Relaxed structures from a DFT study of these cases:
- a Si vacancy with added H near the interface of amorphous SiO2 on amorphous InGaZnO4
- a Si vacancy near the interface of amorphous SiO2 on amorphous InGaZnO4

They can include metastable forms and reference structures, such as a clean host or a free molecule. Learned potentials proposed many of the starting structures, and made any amorphous part.

A periodic cell (Ga20HIn20O150Si34Zn20, net moment 1 μB), relaxed in r2SCAN:
245
Lattice="11 0 0 0 11 0 0 0 26.3236" pbc="T T T"
O 4.799 10.32 0.007
Si 9.337 10.099 0.062
O 7.645 9.987 0.158
O 9.789 0.569 0.396
O 6.753 1.912 0.446
O 1.572 7.513 0.513
Zn 8.87 2.159 0.626
O 4.665 3.764 0.574
Zn 0.475 5.815 0.561
Ga 6.306 0.171 0.736
O 2.189 2.553 0.723
O 2.16 10.475 0.827
In 5.42 5.815 0.907
O 9.57 6.063 0.965
O 6.663 7.483 1.122
O 10.028 9.058 1.129
In 8.651 7.6 1.883
Ga 0.93 8.752 1.903
Zn 3.016 3.917 1.988
In 1.933 1.055 2.198
O 9.046 3.304 2.154
O 1.085 4.787 2.184
O 6.06 10.798 2.496
O 4.311 5.451 2.668
Zn 4.637 9.41 2.74
Ga 10.694 3.674 2.835
O 2.724 8.496 2.841
O 10.951 7.538 3.089
O 5.982 2.885 3.156
O 0.732 10.273 3.158
O 0.437 2.056 3.264
O 3.144 2.55 3.434
O 3.536 10.966 3.364
Zn 7.851 2.589 3.458
O 8.153 8.581 3.639
Ga 5.564 4.557 3.788
Zn 3.68 7.026 3.753
Zn 7.464 10.35 3.831
O 7.018 5.685 3.899
Zn 0.809 5.969 3.885
In 5.058 1.25 4.052
O 8.547 0.926 4.178
Ga 2.26 9.886 4.155
O 5.137 8.264 4.304
O 10.341 4.626 4.44
In 10.629 0.671 4.617
In 9.946 8.261 4.789
Zn 6.856 7.464 4.862
O 2.406 6.217 4.95
Ga 2.544 2.23 5.168
O 6.253 10.935 5.295
O 1.7 0.587 5.419
O 4.772 4.619 5.441
In 8.389 4.983 5.384
O 7.297 3.202 5.544
O 2.613 9.089 5.727
O 8.601 6.997 5.846
O 10.094 10.019 5.78
O 4.213 1.855 5.946
Zn 5.106 9.397 5.995
O 1.807 3.643 6.095
O 0.202 7.162 6.118
O 10.127 1.951 6.237
Zn 10.87 3.751 6.23
In 7.947 1.272 6.327
Ga 3.13 4.987 6.267
Ga 1.94 7.574 6.508
Ga 5.618 3.551 6.765
O 6.231 8.023 6.984
O 9.493 4.827 7.268
In 2.075 10.569 7.298
O 3.149 6.477 7.409
Ga 9.976 6.707 7.472
O 6.175 1.908 7.582
O 4.257 10.184 7.579
O 6.578 4.934 7.684
Zn 9.917 9.991 7.723
Ga 4.587 0.997 7.766
O 3.93 3.982 7.788
O 7.908 10.71 7.881
Zn 5.352 6.543 8.066
Ga 7.458 8.857 8.083
Zn 10.514 1.803 8.239
O 1.633 8.683 8.209
O 9.205 8.229 8.25
O 0.339 0.069 8.405
O 2.829 1.325 8.397
O 8.62 2.243 8.369
Ga 2.54 3.135 8.627
Ga 7.953 4.006 8.616
O 0.353 6.239 8.736
O 0.694 3.338 8.81
Ga 7.124 1.196 9.273
In 2.258 7.025 9.398
O 4.43 7.564 9.491
Ga 10.76 4.755 9.616
O 5.213 0.638 9.662
O 6.866 8.917 9.832
In 4.805 9.568 9.796
O 6.849 3.079 9.914
O 8.914 5.019 9.865
Zn 0.925 9.659 9.948
O 3.338 3.133 10.386
Zn 5.194 3.85 10.522
O 3.181 5.751 10.736
O 2.88 10.133 10.73
O 6.114 5.7 10.772
O 10.294 10.279 10.771
O 7.769 0.535 10.917
In 3.144 1.14 10.94
O 1.344 8.067 11.128
In 8.396 9.462 11.169
O 9.775 2.525 11.338
O 0.432 4.995 11.319
Ga 7.912 5.808 11.268
Ga 4.666 6.704 11.308
Zn 2.265 4.293 11.571
Ga 10.535 0.881 11.684
O 8.866 7.321 11.737
In 7.766 2.482 11.816
O 1.249 1.573 11.864
O 4.705 8.503 12.017
O 5.674 2.704 12.221
In 0.154 6.904 12.379
Zn 10.393 3.895 12.595
O 7.831 4.51 12.602
In 2.621 8.941 12.714
O 3.599 1.353 13.042
O 4.443 5.582 13.083
O 7.516 9.322 13.211
O 9.856 0.06 13.28
O 5.908 0.297 13.457
Si 5.121 1.742 13.455
O 2.272 4.166 13.508
O 2.158 6.883 13.474
Ga 5.639 9.339 13.456
O 10.443 8.466 13.624
O 10.218 5.549 13.658
O 1.359 10.301 13.709
In 6.111 4.463 13.827
Zn 8.568 7.747 13.835
Zn 7.87 0.144 13.931
In 1.765 2.001 13.927
Si 3.02 5.57 13.942
O 6.672 6.671 13.922
O 8.163 2.046 14.016
O 10.761 2.726 14.122
Si 10.821 9.97 14.054
O 5.779 7.498 14.425
O 4.008 9.395 14.445
O 5.323 2.761 14.694
Si 9.372 2.614 14.959
Si 9.694 5.522 15.205
O 8.893 4.101 15.427
O 3.397 5.578 15.522
O 8.754 6.782 15.484
O 10.377 10.159 15.619
O 2.185 1.856 15.874
O 0.031 5.452 16.114
Si 4.114 9.7 16.053
O 9.668 1.661 16.239
O 5.375 10.72 16.154
O 7.895 10.821 16.33
Si 9.503 0.092 16.594
H 7.354 6.78 16.574
O 2.798 10.388 16.673
O 4.566 8.41 16.881
O 6.505 6.503 16.979
Si 2.485 0.937 17.13
O 4.49 3.791 17.094
Si 3.516 5.069 17.059
Si 6.519 0.222 17.162
O 6.334 1.811 17.381
O 2.035 4.739 17.64
Si 0.54 5.368 17.62
Si 5.345 7.287 17.756
O 3.786 1.439 17.983
Si 4.979 2.527 17.951
O 4.197 6.173 18.029
O 9.891 10.776 18.117
O 1.242 0.942 18.172
O 0.574 6.884 18.207
O 10.525 4.484 18.521
O 6.512 10.49 18.6
Si 10.907 0.68 19.017
O 5.909 7.997 19.13
O 10.055 2.016 19.335
O 5.367 3.014 19.45
O 2.588 8.066 19.478
Si 1.165 7.311 19.634
Si 5.925 9.511 19.748
Si 10.313 3.529 19.801
O 4.38 9.856 20.12
O 0.18 8.323 20.427
O 0.275 10.952 20.397
O 3.126 3.928 20.456
O 1.392 5.982 20.512
O 0.644 3.489 20.707
Si 4.709 3.787 20.689
O 9.088 4.071 20.733
Si 3.354 8.77 20.722
O 5.28 5.297 20.842
Si 1.784 4.538 21.086
O 6.718 9.716 21.142
Si 0.636 9.647 21.259
O 4.095 7.625 21.613
O 2.224 9.538 21.59
Si 5.038 6.377 22.019
O 4.966 2.973 22.059
Si 8.819 3.927 22.32
O 6.508 6.917 22.373
O 7.546 2.986 22.587
O 1.923 4.729 22.68
O 10.882 9.728 22.668
Si 6.783 10.306 22.674
O 6.096 0.77 22.807
O 8.932 7.986 22.827
O 8.374 10.555 22.946
Si 6.112 2.362 23.012
O 10.17 3.397 23.024
O 8.534 5.37 23.067
Si 7.857 6.859 23.218
O 4.377 5.585 23.298
Si 9.465 9.44 23.347
O 6.157 9.308 23.761
Si 2.929 5.088 23.878
O 5.766 2.78 24.544
Si 10.596 3.438 24.591
O 2.373 6.383 24.7
O 0.775 2.36 24.822
O 2.994 3.734 24.782
O 7.574 6.93 24.822
O 9.693 9.457 24.939
O 3.027 0.956 25.128
O 2.846 9.12 25.075
O 10.934 4.937 25.163
Si 2.282 2.403 25.431
O 9.167 3.174 25.351
In 8.719 5.27 25.623
In 6.202 8.476 25.611
Si 2.768 7.603 25.697
Si 3.188 10.507 25.893
Si 5.96 3.202 26.096
O 4.322 7.3 26.167
O 6.877 4.557 26.259

A periodic cell (Ga20HIn20O150Si34Zn20, charge -1), relaxed in r2SCAN:
245
Lattice="11 0 0 0 11 0 0 0 26.3236" pbc="T T T"
O 7.641 9.982 0.146
Si 9.332 10.085 0.053
O 9.785 0.562 0.351
O 6.753 1.909 0.438
O 1.562 7.521 0.512
Zn 8.872 2.147 0.63
O 4.66 3.765 0.564
Zn 0.473 5.815 0.563
Ga 6.306 0.168 0.728
O 2.189 2.559 0.713
O 2.185 10.496 0.818
In 5.415 5.812 0.917
O 9.568 6.065 0.958
O 6.667 7.473 1.115
O 10.018 9.057 1.133
In 8.651 7.59 1.897
Ga 0.918 8.734 1.925
Zn 2.996 3.923 1.996
O 9.025 3.304 2.143
In 1.938 1.057 2.195
O 1.071 4.786 2.178
O 6.054 10.784 2.481
O 4.294 5.446 2.664
Ga 10.676 3.671 2.826
O 2.711 8.492 2.842
Zn 4.631 9.402 2.755
O 5.963 2.879 3.134
O 10.928 7.527 3.094
O 0.732 10.271 3.142
O 0.407 2.041 3.223
O 3.124 2.542 3.421
O 3.538 10.959 3.365
Zn 7.839 2.596 3.468
O 8.142 8.576 3.638
Ga 5.547 4.545 3.788
Zn 3.662 7.022 3.765
Zn 7.462 10.345 3.823
O 6.999 5.676 3.885
Zn 0.787 5.958 3.908
In 5.061 1.243 4.05
O 8.544 0.918 4.159
Ga 2.25 9.893 4.161
O 5.125 8.253 4.304
O 10.319 4.619 4.424
In 10.626 0.669 4.606
In 9.928 8.248 4.806
O 2.391 6.21 4.947
Zn 6.84 7.452 4.872
Ga 2.549 2.228 5.171
O 6.249 10.92 5.279
O 1.703 0.583 5.4
O 4.751 4.614 5.435
In 8.364 4.975 5.389
O 7.29 3.18 5.506
O 2.581 9.077 5.724
O 8.577 6.988 5.831
O 10.105 10.015 5.77
O 4.225 1.871 5.929
Zn 5.107 9.386 6.002
O 1.79 3.648 6.056
O 0.188 7.141 6.119
O 10.129 1.944 6.222
Zn 10.862 3.747 6.224
In 7.95 1.266 6.319
Ga 3.11 4.984 6.274
Ga 1.917 7.573 6.533
Ga 5.576 3.523 6.76
O 6.227 8.005 6.978
O 9.492 4.819 7.234
In 2.071 10.562 7.3
O 3.127 6.468 7.412
Ga 9.983 6.681 7.494
O 6.167 1.885 7.558
O 6.571 4.912 7.643
O 4.244 10.17 7.562
Zn 9.919 9.983 7.721
Ga 4.586 0.971 7.79
O 3.906 3.97 7.786
O 7.909 10.694 7.857
Zn 5.364 6.526 8.097
Ga 7.454 8.843 8.078
Zn 10.512 1.802 8.242
O 9.206 8.22 8.221
O 1.623 8.675 8.216
O 8.614 2.23 8.338
O 0.334 0.068 8.391
O 2.826 1.323 8.352
Ga 7.932 3.986 8.605
Ga 2.54 3.111 8.664
O 0.361 6.212 8.74
O 0.691 3.331 8.815
Ga 7.122 1.171 9.256
In 2.264 7.017 9.418
O 4.426 7.551 9.491
Ga 10.751 4.74 9.642
O 5.221 0.612 9.651
O 8.903 5.014 9.813
O 6.878 8.909 9.824
O 6.828 3.056 9.872
In 4.816 9.544 9.855
Zn 0.952 9.674 9.976
O 3.324 3.114 10.41
Zn 5.192 3.843 10.546
O 3.192 5.725 10.736
O 6.117 5.687 10.733
O 2.887 10.16 10.754
O 10.328 10.305 10.787
O 7.783 0.515 10.884
In 3.181 1.148 11.065
O 1.352 8.063 11.129
Ga 7.918 5.848 11.236
In 8.437 9.437 11.161
O 9.783 2.53 11.31
O 0.389 5.005 11.351
Ga 4.68 6.673 11.358
Zn 2.224 4.306 11.585
O 8.959 7.328 11.557
Ga 10.561 0.909 11.704
In 7.761 2.461 11.774
O 1.271 1.596 11.918
O 4.701 8.496 11.991
O 5.682 2.68 12.171
In 0.064 6.958 12.355
O 7.933 4.481 12.508
Zn 10.218 3.977 12.602
In 2.636 8.909 12.739
O 3.613 1.455 13.139
O 4.445 5.622 13.093
O 7.556 9.358 13.147
O 9.878 0.111 13.295
O 5.9 0.335 13.508
Si 5.171 1.808 13.484
O 2.277 4.206 13.524
O 2.137 6.901 13.487
Ga 5.683 9.177 13.495
O 6.833 6.662 13.639
O 10.331 8.489 13.627
O 10.157 5.635 13.697
O 1.343 10.232 13.698
In 6.235 4.624 13.842
Zn 7.844 0.172 13.856
In 1.75 2.119 13.962
O 8.169 2.068 13.99
Si 3.027 5.609 13.95
Zn 8.468 7.791 14.034
Si 10.798 9.973 14.047
O 10.736 2.812 14.118
O 4.018 9.389 14.444
O 5.991 7.57 14.456
O 5.427 2.902 14.655
Si 9.351 2.648 14.95
Si 9.68 5.556 15.254
O 8.844 4.134 15.419
O 3.388 5.602 15.537
O 10.382 10.179 15.621
O 8.803 6.818 15.665
O 2.143 1.859 15.906
Si 4.122 9.69 16.045
O 0.05 5.377 16.11
O 9.656 1.687 16.227
O 5.364 10.726 16.179
O 7.894 10.827 16.345
Si 9.497 0.114 16.58
H 7.349 6.752 16.597
O 2.804 10.381 16.672
O 4.575 8.402 16.884
Si 2.485 0.925 17.137
O 4.49 3.792 17.091
Si 3.521 5.074 17.062
O 6.526 6.461 17.053
Si 6.52 0.223 17.165
O 6.337 1.814 17.383
Si 0.554 5.347 17.615
O 2.048 4.722 17.659
Si 5.349 7.277 17.758
Si 4.981 2.528 17.943
O 3.788 1.44 17.981
O 4.19 6.173 18.046
O 9.889 10.795 18.105
O 1.264 0.916 18.209
O 0.589 6.874 18.185
O 10.531 4.49 18.537
O 6.513 10.502 18.614
Si 10.906 0.674 19.018
O 5.891 8.002 19.142
O 10.066 2.017 19.341
O 5.365 3.013 19.448
O 2.589 8.082 19.463
Si 1.175 7.308 19.609
Si 5.921 9.516 19.748
Si 10.315 3.53 19.806
O 4.379 9.87 20.136
O 0.18 8.307 20.411
O 0.239 10.938 20.406
O 3.12 3.903 20.47
O 1.417 5.984 20.493
O 0.636 3.498 20.725
Si 4.706 3.777 20.687
O 9.082 4.063 20.734
Si 3.35 8.777 20.713
O 5.264 5.292 20.84
Si 1.786 4.542 21.085
O 6.719 9.714 21.143
Si 0.625 9.63 21.251
O 4.082 7.624 21.607
O 2.213 9.536 21.581
Si 5.027 6.379 22.01
O 4.973 2.965 22.057
Si 8.815 3.918 22.319
O 6.501 6.912 22.359
O 7.551 2.966 22.588
O 1.918 4.754 22.678
O 10.879 9.695 22.666
Si 6.783 10.295 22.675
O 6.097 0.759 22.82
O 8.924 7.968 22.817
Si 6.114 2.353 23.014
O 10.168 3.398 23.026
O 8.376 10.54 22.953
O 8.519 5.359 23.064
Si 7.843 6.849 23.212
O 4.373 5.594 23.297
Si 9.461 9.417 23.346
O 6.157 9.29 23.755
Si 2.924 5.102 23.877
O 5.766 2.783 24.541
Si 10.595 3.441 24.593
O 2.371 6.394 24.703
O 0.777 2.366 24.814
O 2.991 3.743 24.773
O 7.561 6.921 24.814
O 9.689 9.421 24.938
O 3.033 0.968 25.108
O 2.844 9.126 25.071
O 10.932 4.941 25.158
Si 2.285 2.41 25.425
O 9.17 3.174 25.356
In 8.713 5.268 25.625
In 6.197 8.472 25.613
Si 2.763 7.614 25.703
Si 3.197 10.519 25.879
Si 5.958 3.202 26.095
O 4.315 7.305 26.176
O 6.874 4.557 26.258
O 4.811 10.328 26.294

A periodic cell (Ga20HIn20O150Si34Zn20, charge +1, net moment 2 μB), relaxed in r2SCAN:
245
Lattice="11 0 0 0 11 0 0 0 26.3236" pbc="T T T"
O 4.787 10.32 0.027
Si 9.34 10.11 0.069
O 7.647 9.995 0.16
O 9.792 0.576 0.422
O 6.749 1.919 0.446
O 1.571 7.513 0.51
Zn 8.868 2.169 0.606
O 4.661 3.774 0.58
Zn 0.473 5.819 0.552
Ga 6.304 0.176 0.732
O 2.182 2.551 0.723
O 2.143 10.465 0.828
In 5.417 5.827 0.905
O 9.569 6.066 0.967
O 6.652 7.502 1.129
O 10.029 9.063 1.135
In 8.643 7.608 1.869
Ga 0.929 8.762 1.884
Zn 3.027 3.915 1.975
O 9.067 3.302 2.149
In 1.928 1.054 2.192
O 1.093 4.789 2.18
O 6.059 10.808 2.496
O 4.319 5.456 2.675
Zn 4.635 9.413 2.714
Ga 10.71 3.673 2.833
O 2.731 8.495 2.834
O 10.969 7.544 3.09
O 5.995 2.889 3.167
O 0.731 10.275 3.161
O 0.466 2.069 3.298
O 3.157 2.56 3.439
Zn 7.861 2.581 3.428
O 3.53 10.969 3.36
O 8.158 8.58 3.64
Zn 3.684 7.028 3.747
Ga 5.573 4.562 3.784
Zn 7.465 10.35 3.82
O 7.03 5.686 3.899
Zn 0.828 5.972 3.858
In 5.055 1.251 4.04
Ga 2.262 9.874 4.143
O 8.549 0.928 4.173
O 5.141 8.271 4.296
O 10.363 4.623 4.451
In 10.629 0.665 4.611
Zn 6.861 7.465 4.842
In 9.955 8.257 4.78
O 2.413 6.206 4.955
Ga 2.533 2.224 5.157
O 6.26 10.946 5.293
O 1.693 0.585 5.426
O 4.79 4.623 5.447
In 8.411 4.985 5.368
O 7.307 3.216 5.566
O 2.604 9.083 5.723
O 10.083 10.016 5.78
O 4.202 1.846 5.943
O 8.609 6.996 5.855
Zn 5.114 9.402 5.971
O 0.203 7.166 6.127
O 10.126 1.944 6.24
O 1.828 3.618 6.162
Zn 10.875 3.742 6.229
In 7.944 1.268 6.311
Ga 3.149 4.979 6.263
Ga 1.946 7.559 6.495
Ga 5.655 3.563 6.761
O 6.223 8.027 6.982
O 9.491 4.823 7.29
In 2.059 10.558 7.284
O 3.156 6.466 7.413
Ga 9.968 6.713 7.467
O 6.177 1.908 7.576
O 4.253 10.189 7.559
Ga 4.577 1.011 7.724
O 6.581 4.939 7.716
Zn 9.902 9.989 7.712
O 3.961 3.979 7.806
O 7.897 10.708 7.886
Zn 5.346 6.544 8.037
Ga 7.455 8.85 8.076
Zn 10.508 1.788 8.231
O 1.646 8.675 8.214
O 9.2 8.226 8.272
O 0.331 0.051 8.418
O 2.817 1.316 8.398
O 8.62 2.234 8.38
Ga 2.517 3.136 8.56
Ga 7.973 4.004 8.612
O 0.348 6.244 8.745
O 0.678 3.325 8.808
Ga 7.118 1.185 9.252
In 2.259 7.01 9.391
O 4.429 7.562 9.486
O 5.197 0.646 9.642
Ga 10.761 4.751 9.604
In 4.781 9.579 9.709
O 6.838 8.909 9.825
O 6.851 3.073 9.917
O 8.917 5 9.901
Zn 0.891 9.626 9.92
O 3.314 3.137 10.347
Zn 5.164 3.85 10.39
O 2.878 10.106 10.713
In 3.093 1.129 10.842
O 6.104 5.682 10.771
O 3.187 5.769 10.772
O 10.268 10.241 10.781
O 7.742 0.515 10.915
O 1.335 8.055 11.127
In 8.359 9.451 11.155
O 9.747 2.498 11.345
O 0.452 4.97 11.309
Ga 7.893 5.783 11.274
Ga 4.683 6.726 11.272
Zn 2.286 4.276 11.563
Ga 10.506 0.85 11.673
O 1.221 1.548 11.836
In 7.743 2.459 11.809
O 8.785 7.322 11.79
O 4.712 8.497 12.034
O 5.623 2.704 12.2
In 0.214 6.86 12.394
Zn 10.432 3.852 12.568
O 7.775 4.507 12.639
In 2.612 8.948 12.68
O 3.568 1.257 12.97
O 4.496 5.64 13.14
O 9.837 0.022 13.287
O 7.445 9.275 13.299
O 5.934 0.327 13.383
Si 5.056 1.707 13.402
Ga 5.586 9.49 13.358
O 2.335 4.152 13.501
O 2.177 6.879 13.476
O 10.226 5.514 13.63
O 10.492 8.449 13.618
In 6.019 4.309 13.726
O 1.37 10.31 13.713
Zn 8.647 7.776 13.812
In 1.76 1.939 13.899
Zn 7.884 0.121 14.005
O 8.151 2.038 14.02
Si 3.04 5.57 13.955
O 10.768 2.699 14.103
Si 10.834 9.961 14.062
O 6.631 6.614 14.218
O 4.064 9.351 14.448
O 5.219 2.678 14.677
O 5.862 7.399 14.741
Si 9.381 2.601 14.949
Si 9.708 5.504 15.18
O 8.921 4.088 15.426
O 8.752 6.773 15.421
O 3.409 5.604 15.535
O 10.381 10.134 15.624
O 2.197 1.833 15.84
O 0.03 5.497 16.106
Si 4.152 9.692 16.062
O 5.408 10.719 16.127
O 9.689 1.645 16.221
O 7.908 10.824 16.326
Si 9.521 0.084 16.602
O 2.828 10.379 16.652
H 7.374 6.809 16.786
O 4.605 8.407 16.899
Si 2.498 0.93 17.11
O 4.5 3.805 17.085
Si 3.511 5.072 17.072
O 6.513 6.492 17.101
Si 6.529 0.229 17.165
O 6.34 1.817 17.372
O 2.024 4.73 17.62
Si 0.54 5.391 17.617
Si 5.325 7.293 17.841
Si 4.985 2.538 17.948
O 3.796 1.444 17.957
O 1.252 0.927 18.142
O 4.17 6.178 18.055
O 9.9 10.778 18.124
O 0.605 6.906 18.2
O 10.512 4.516 18.508
O 6.502 10.486 18.594
Si 10.924 0.693 19.012
O 5.881 8.018 19.196
O 10.077 2.037 19.3
O 5.367 3.027 19.444
O 2.604 8.101 19.487
Si 1.183 7.336 19.635
Si 10.313 3.549 19.786
Si 5.917 9.548 19.783
O 4.376 9.897 20.154
O 3.126 3.937 20.439
O 0.188 8.347 20.417
O 0.294 10.977 20.395
O 1.41 6.004 20.506
O 0.644 3.515 20.687
Si 4.708 3.802 20.686
O 9.084 4.074 20.72
Si 3.355 8.798 20.747
O 5.27 5.317 20.837
Si 1.79 4.553 21.078
O 6.73 9.761 21.156
Si 0.635 9.668 21.263
O 4.093 7.645 21.628
O 2.218 9.554 21.612
Si 5.035 6.391 22.024
O 4.965 2.991 22.056
Si 8.819 3.942 22.31
O 6.506 6.931 22.374
O 7.542 3.007 22.582
O 1.929 4.732 22.672
O 10.867 9.753 22.661
Si 6.78 10.335 22.698
O 6.089 0.795 22.829
O 8.923 8.01 22.834
Si 6.11 2.389 23.016
O 10.172 3.41 23.012
O 8.368 10.581 22.982
O 8.542 5.388 23.054
Si 7.857 6.872 23.216
O 4.377 5.591 23.299
Si 9.461 9.46 23.358
O 6.143 9.326 23.768
Si 2.929 5.088 23.876
O 5.766 2.816 24.546
Si 10.591 3.444 24.581
O 2.369 6.38 24.7
O 0.766 2.363 24.821
O 2.989 3.733 24.782
O 7.57 6.933 24.822
O 9.707 9.471 24.948
O 3.019 0.954 25.134
O 2.843 9.12 25.073
O 10.928 4.94 25.161
O 9.157 3.18 25.334
Si 2.274 2.403 25.428
In 8.718 5.276 25.619
In 6.197 8.482 25.609
Si 2.765 7.603 25.692
Si 3.178 10.504 25.895
Si 5.959 3.215 26.102
O 4.32 7.303 26.163
O 6.881 4.564 26.282

A periodic cell (Ga20HIn20O150Si34Zn20, charge -1), relaxed in r2SCAN:
245
Lattice="11 0 0 0 11 0 0 0 26.3236" pbc="T T T"
Si 9.329 10.088 0.058
O 7.638 9.985 0.15
O 9.782 0.564 0.36
O 6.747 1.91 0.44
O 1.559 7.521 0.516
Zn 8.867 2.149 0.633
O 4.655 3.767 0.567
Zn 0.47 5.814 0.563
Ga 6.301 0.17 0.732
O 2.184 2.557 0.713
O 2.179 10.495 0.82
In 5.412 5.814 0.922
O 9.566 6.065 0.96
O 6.665 7.474 1.119
O 10.015 9.058 1.136
In 8.65 7.59 1.899
Ga 0.916 8.736 1.928
Zn 2.993 3.922 1.995
O 9.021 3.307 2.145
In 1.933 1.057 2.196
O 1.068 4.786 2.179
O 6.05 10.784 2.484
O 4.289 5.447 2.668
Ga 10.673 3.671 2.827
O 2.709 8.493 2.845
Zn 4.628 9.402 2.757
O 5.959 2.879 3.136
O 10.926 7.527 3.096
O 0.729 10.271 3.145
O 0.403 2.042 3.223
O 3.12 2.542 3.421
O 3.535 10.959 3.367
Zn 7.835 2.597 3.469
O 8.138 8.576 3.639
Ga 5.542 4.545 3.791
Zn 3.658 7.022 3.769
Zn 7.461 10.345 3.824
O 6.995 5.675 3.886
Zn 0.784 5.957 3.908
In 5.058 1.242 4.052
O 8.541 0.92 4.159
Ga 2.247 9.895 4.164
O 5.122 8.253 4.308
O 10.316 4.62 4.425
In 10.623 0.67 4.607
In 9.924 8.248 4.808
Zn 6.837 7.451 4.872
O 2.387 6.21 4.951
Ga 2.546 2.228 5.172
O 6.249 10.92 5.282
O 1.7 0.584 5.401
O 4.747 4.613 5.438
In 8.361 4.975 5.39
O 7.286 3.18 5.508
O 2.575 9.078 5.727
O 8.573 6.987 5.832
O 10.095 10.017 5.77
O 4.222 1.871 5.93
Zn 5.107 9.386 6.006
O 1.786 3.647 6.057
O 0.184 7.143 6.123
O 10.126 1.944 6.223
Zn 10.859 3.746 6.224
In 7.946 1.264 6.321
Ga 3.106 4.983 6.277
Ga 1.915 7.572 6.535
Ga 5.573 3.522 6.762
O 6.225 8.004 6.983
O 9.489 4.818 7.236
In 2.07 10.561 7.302
O 3.124 6.467 7.415
Ga 9.98 6.68 7.496
O 6.163 1.885 7.561
O 6.567 4.91 7.648
O 4.242 10.169 7.565
Zn 9.917 9.982 7.72
Ga 4.585 0.969 7.793
O 3.903 3.968 7.788
O 7.906 10.693 7.86
Zn 5.362 6.526 8.099
Ga 7.452 8.842 8.082
Zn 10.51 1.801 8.242
O 9.204 8.219 8.223
O 1.622 8.674 8.22
O 8.611 2.228 8.34
O 0.331 0.066 8.392
O 2.824 1.321 8.355
Ga 7.93 3.985 8.607
Ga 2.538 3.109 8.667
O 0.359 6.21 8.742
O 0.69 3.329 8.818
Ga 7.122 1.169 9.259
In 2.262 7.015 9.42
O 4.424 7.55 9.495
Ga 10.75 4.738 9.645
O 5.22 0.61 9.654
O 8.902 5.012 9.814
O 6.877 8.908 9.828
O 6.827 3.054 9.876
In 4.815 9.543 9.86
Zn 0.95 9.673 9.978
O 3.323 3.112 10.413
Zn 5.19 3.842 10.549
O 3.19 5.723 10.739
O 6.116 5.685 10.739
O 2.885 10.158 10.758
O 10.329 10.305 10.794
O 7.782 0.515 10.888
In 3.179 1.146 11.069
O 1.35 8.062 11.132
Ga 7.917 5.847 11.237
In 8.438 9.435 11.165
O 9.783 2.529 11.315
O 0.387 5.005 11.354
Ga 4.678 6.671 11.36
Zn 2.222 4.305 11.588
O 8.958 7.327 11.557
Ga 10.56 0.909 11.711
In 7.76 2.462 11.778
O 1.27 1.596 11.924
O 4.7 8.494 11.995
O 5.683 2.688 12.179
In 0.062 6.958 12.358
O 7.935 4.482 12.511
Zn 10.216 3.978 12.606
In 2.634 8.909 12.743
O 3.613 1.457 13.142
O 4.442 5.624 13.097
O 7.555 9.358 13.151
O 9.877 0.112 13.303
O 5.901 0.338 13.51
Si 5.171 1.811 13.489
O 2.275 4.207 13.527
O 2.135 6.902 13.491
Ga 5.683 9.174 13.499
O 6.833 6.66 13.644
O 10.326 8.489 13.629
O 10.157 5.636 13.701
O 1.342 10.229 13.705
In 6.232 4.624 13.842
Zn 7.843 0.173 13.858
In 1.75 2.122 13.966
O 8.169 2.069 13.995
Si 3.025 5.61 13.955
Zn 8.465 7.792 14.044
O 10.736 2.811 14.121
Si 10.796 9.971 14.053
O 4.019 9.39 14.448
O 5.992 7.568 14.462
O 5.425 2.903 14.662
Si 9.352 2.648 14.955
Si 9.681 5.556 15.258
O 8.848 4.134 15.425
O 3.384 5.604 15.542
O 10.377 10.175 15.627
O 8.804 6.817 15.671
O 2.143 1.86 15.91
Si 4.123 9.692 16.049
O 0.053 5.381 16.113
O 9.658 1.685 16.231
O 5.364 10.731 16.183
O 7.892 10.829 16.353
Si 9.496 0.114 16.585
H 7.354 6.753 16.6
O 2.805 10.382 16.676
O 4.58 8.406 16.888
Si 2.485 0.925 17.141
O 4.486 3.794 17.097
Si 3.52 5.079 17.068
O 6.532 6.464 17.06
Si 6.519 0.227 17.171
O 6.335 1.818 17.388
Si 0.552 5.354 17.619
O 2.047 4.732 17.668
Si 5.353 7.281 17.762
Si 4.978 2.531 17.949
O 3.788 1.441 17.986
O 4.193 6.177 18.049
O 9.89 10.796 18.111
O 1.265 0.917 18.213
O 0.582 6.881 18.188
O 10.529 4.496 18.54
O 6.508 10.507 18.62
Si 10.905 0.679 19.022
O 5.893 8.006 19.147
O 10.065 2.023 19.34
O 5.361 3.015 19.454
O 2.583 8.084 19.468
Si 1.166 7.316 19.613
Si 10.313 3.534 19.808
Si 5.918 9.519 19.754
O 4.375 9.87 20.141
O 0.174 8.319 20.412
O 0.24 10.948 20.413
O 3.118 3.921 20.469
O 1.401 5.992 20.5
O 0.635 3.502 20.726
Si 4.702 3.782 20.691
O 9.079 4.067 20.735
Si 3.346 8.777 20.718
O 5.27 5.293 20.849
Si 1.78 4.55 21.087
O 6.714 9.718 21.15
Si 0.622 9.638 21.256
O 4.077 7.623 21.609
O 2.21 9.537 21.587
Si 5.026 6.381 22.016
O 4.96 2.966 22.061
Si 8.809 3.922 22.319
O 6.496 6.92 22.368
O 7.54 2.975 22.586
O 1.914 4.758 22.68
O 10.875 9.704 22.671
Si 6.779 10.301 22.681
O 6.092 0.764 22.823
O 8.921 7.975 22.82
Si 6.106 2.358 23.016
O 10.159 3.396 23.026
O 8.371 10.547 22.958
O 8.517 5.364 23.064
Si 7.842 6.853 23.215
O 4.37 5.595 23.302
Si 9.457 9.424 23.35
O 6.154 9.297 23.762
Si 2.921 5.101 23.881
O 5.761 2.788 24.544
Si 10.589 3.439 24.593
O 2.369 6.391 24.71
O 0.771 2.364 24.814
O 2.987 3.74 24.772
O 7.562 6.923 24.818
O 9.686 9.426 24.942
O 3.026 0.965 25.108
O 2.841 9.124 25.073
O 10.927 4.939 25.159
Si 2.279 2.408 25.424
O 9.164 3.173 25.357
In 8.71 5.268 25.628
In 6.194 8.473 25.618
Si 2.761 7.613 25.707
Si 3.192 10.518 25.881
Si 5.954 3.204 26.099
O 4.313 7.306 26.181
O 6.87 4.558 26.262
O 4.806 10.329 26.298
